crystal, symmetry, system, functional, remark, result
TiBi2O5, #36, -, r2SCAN meta-GGA, -, electron polaron level depth (E_CBM − ε_pol) 0.89 eV; self-trapping energy of the electron polaron 0.14 eV; energy gain from electron self-localization on a metal or metalloid atom 0.14 eV
NiYbSb, #216, -, r²SCAN+rVV10, the magnetic order is undecided, maximum local magnetic moment 0.52 μ_B; magnetic polarization J 0.00 T; abs((N_↑ − N_↓)/(N_↑ + N_↓)) at E_F 0.00 %
AlTaHfC, #186, -, r2SCAN meta-GGA, -, net magnetization 0.0 μB per atom
Sn2TiO6, #136, "neutral oxygen vacancy, oxygen-rich environment", r2SCAN meta-GGA, -, formation enthalpy 4.3 eV
In3Ir2 (11-20), #164, -, r2SCAN meta-GGA, -, electron work function 4.6 eV
OsDy3Si3, #12, -, r2SCAN meta-GGA, -, crystallographic density D_x 8.98 g/cm^3; signed distance to the hull of all other phases (positive above) 1 meV atom⁻¹; total density of states (TDOS) at E_F 0.44 per eV per atom
Hf3Cu4Si2, P-62m, anion: Si, r2SCAN meta-GGA, -, ΔE_rxn for hydrolytic decomposition yielding SiH4 -1.92 eV per H₂O
lutetium stannate, #227, -, r2SCAN meta-GGA, -, heat of formation -2.8 eV atom⁻¹